Computed values

Q: What does DFT-r2SCAN give for La2CuN2F2 (I4/mmm) (T = 600 K) (remark: metallic, and in good metals electrons carry most of the heat; the lattice part leaves out scattering by electrons, so may be too high)?
A: The κ_lat is 2.7 W m⁻¹ K⁻¹, the isotopically pure lattice thermal conductivity is 2.7 W m⁻¹ K⁻¹, the κ_ph with boundary scattering for 100 nm grains is 2.3 W m⁻¹ K⁻¹, the lattice component of thermal diffusivity is 1.0 mm²/s, the heat capacity at constant volume (C_v) is 2.69 MJ/(m³ K) and the anharmonic phonon linewidth as a percentage of phonon frequency (weighted by heat capacity) is 7.1.

Q: What does DFT-r2SCAN give for ZnInON (Pmc2_1) (T = 600 K)?
A: The median phonon MFP for thermal transport is 51 nm, the median speed of heat-carrying phonons is 2.5 km/s and the τ_median of heat-conducting phonons is 19 ps.

Q: What does DFT-r2SCAN give for La2W2O9 (P-1) (at 600 K)?
A: The phononic part of the thermal conductivity for heat flow along the crystallographic a axis is 1.3 W m⁻¹ K⁻¹, the lattice contribution to the b-axis thermal conductivity is 1.1 W m⁻¹ K⁻¹ and the phonon thermal conductivity parallel to c is 1.3 W m⁻¹ K⁻¹.

Q: What does HSE06 + SOC give for hole carriers in AgAuF6 (R-3)?
A: The 300 K Seebeck coefficient when doped to 1e+18 carriers per cubic centimeter is 712 uV/K, the 300 K Seebeck coefficient when doped to 1e+19 carriers per cubic centimeter is 514 uV/K, the 300 K Seebeck coefficient when doped to 1e+20 carriers per cubic centimeter is 317 uV/K and the 300 K Seebeck coefficient when doped to 1e+21 carriers per cubic centimeter is 135 uV/K.

Q: What does r2SCAN+U give for suzukiite (BaVSi2O7)?
A: The heat of formation is -3.08 eV per atom.

Q: What does r2SCAN + SOC give for electron carriers in SrGa2Te4 (I422) (remark: The undoped crystal's own electrons and holes change the coefficient by 10 μV/K or more up to 10¹⁸ per cm³ at 600 K and up to 10¹⁹ at 900 K, and the second set's often at heavier doping and lower temperature too. Those values hang on the gap, and on giving electrons and holes the same relaxation time. r2SCAN usually makes a gap too narrow. HSE06 gives these bands a gap of 0.71 eV)?
A: The 600 K Seebeck coefficient when doped to 1e+18 carriers per cubic centimeter is -321 uV/K, the 600 K Seebeck coefficient when doped to 1e+19 carriers per cubic centimeter is -201 uV/K and the 600 K Seebeck coefficient when doped to 1e+20 carriers per cubic centimeter is -65 uV/K.

Task: estimate the r2SCAN+U result for AgCoPO4 (P-1) (T = 300 K).
Answer: lattice thermal conductivity along the a axis within a single 100 nm grain 1.0 W m⁻¹ K⁻¹, κ_L along b in a single 100 nm grain 1.2 W m⁻¹ K⁻¹ and κ_L ∥ c (within one 100 nm grain) 1.1 W m⁻¹ K⁻¹

Q: What does DFT-r2SCAN give for PtAsP (P213)?
A: The high-frequency relative permittivity is 19.8, the ε_ionic is 3.25, the refr. index is 4.45, the birefringence magnitude is 0.000, the reflectance R (hν < E_g) is 0.401 and the electronic polarizability is 10.4 Å³ per formula unit.

Task: estimate the r2SCAN+rVV10 result for ordered W0.75Mo0.25Se0.5S1.5 (P3m1) (T = 300 K).
Answer: phononic part of the thermal conductivity for heat flow along the crystallographic a axis 130 W m⁻¹ K⁻¹, lattice contribution to the b-axis thermal conductivity 130 W m⁻¹ K⁻¹ and phonon thermal conductivity parallel to c 0.85 W m⁻¹ K⁻¹

Q: What does DFT-r2SCAN give for Ba2(O2)F2 (C2/m)?
A: The vibrational free energy at 50 K is 39 meV per atom, the vibrational free energy at 100 K is 35 meV per atom, the vibrational free energy at 200 K is 17 meV per atom, the vibrational free energy at 298 K is -11 meV per atom, the vibrational free energy at 600 K is -138 meV per atom and the vibrational free energy at 1000 K is -365 meV per atom.

Task: estimate the DFT-r2SCAN result for CsH2PO2 (Pnma) (remark: without LO-TO splitting).
Answer: highest optical phonon frequency at Γ 2326 cm-1

Task: estimate the DFT-r2SCAN result for ordered In0.25Al0.75Sb (P-43m).
Answer: Kurtz–Perry effective second-harmonic generation coefficient d_KP 77.2 pm/V, maximum SHG coefficient d for parallel pump and harmonic polarizations 105 pm/V, refr. index 3.316 and Miller's ratio 0.077 pm/V

Q: What does DFT-r2SCAN give for olivine-type Mn2GeSe4 (T = 300 K)?
A: The upper cut-off frequency enclosing 50% of the integrated spectral thermal conductivity κ(ω) is 37 cm-1 and the upper cut-off frequency enclosing 90% of the integrated spectral thermal conductivity κ(ω) is 87 cm-1.

Task: estimate the DFT-r2SCAN result for V2C (P-3m1) (at 300 K).
Answer: median group speed of heat-carrying modes in the direction of best heat conduction 3.1 km/s and median relaxation time τ of the heat carriers in the direction of maximum thermal conductivity 28 ps

Task: estimate the r2SCAN + SOC result for ordered GeTe0.8S0.2 (Imm2) (remark: The undoped crystal's own electrons and holes change the coefficient by 10 μV/K or more up to 10¹⁹ per cm³ at 600 K and up to 10¹⁹ at 900 K, and the second set's often at heavier doping and lower temperature too. Those values hang on the gap, and on giving electrons and holes the same relaxation time. r2SCAN usually makes a gap too narrow. HSE06 gives these bands a gap of 0.47 eV).
Answer: σ_cc/τ at zero doping and T = 300 K 0.011 ×10¹⁸ per Ω m s, σ_cc/τ at zero doping and T = 600 K 0.43 ×10¹⁸ per Ω m s and σ_cc/τ at zero doping and T = 900 K 1.9 ×10¹⁸ per Ω m s

Q: What does r2SCAN+rVV10 give for nevskite (BiSe) (P-3m1)?
A: The ⟨ω_ph⟩ is 95 cm-1, the Debye characteristic temperature from the first moment of the phonon spectrum is 183 K, the largest phonon band gap is 0 cm-1, the zero-point energy (ZPE) is 17.7 meV per atom and the constant-volume specific heat capacity at 298 K is 0.170 J g⁻¹ K⁻¹.